{"compound": "CuNiIrBa", "space_group": "#160", "system": "-0.8% (0001) biaxial strain", "method": "PBEsol", "DOS within ~0.2 eV of E_F [states/eV per atom]": 0.659, "energy relative to the unstrained structure [meV/atom]": 2.489, "average in-plane normal stress (+ tensile, − compressive) [GPa]": -2.496}